A Cl atom (in Cl3Ge; bonded to Ge; accepting an H bond from O; one of 3 alike) of reacted GeCl4 (split into Cl3Ge (on Si) and Cl (on Si)) on OH/H-terminated Si(100)-(2×1) (one of each per dimer, all OH on the same side of the dimer row) (coverage = 0.85/nm2) was studied in r2SCAN+rVV10 (remark: the surface is metastable, as it has a lower form; includes a rearrangement of the slab; other products may be lower), where its bond length Cl-Ge equals 2.17 Å, its hydrogen-bond length from H to its acceptor (accepted from O) equals 2.22 Å and its height above the adsorbate-free surface's top heavy atom equals 1.4 Å.